Simulation summary

1. Zr5Ti7O24 (Pc, No. 7), niobium incorporated on the titanium sublattice (NbTi), site 2a at 0.35 0.08 0.75: r2SCAN with HSE06 band edges number of singly occupied orbitals in the +1 charge state 0.00, number of singly occupied orbitals in the 0 charge state 1
2. La3BO3N2 (Pnma, No. 62), carbon incorporated on the nitrogen sublattice (CN), site 4c at 0.24 0.25 0.3: r2SCAN with HSE06 band edges number of singly occupied orbitals in the +2 charge state 1, number of singly occupied orbitals in the +1 charge state 0.00, number of singly occupied orbitals in the 0 charge state 1, number of singly occupied orbitals in the -1 charge state 0.00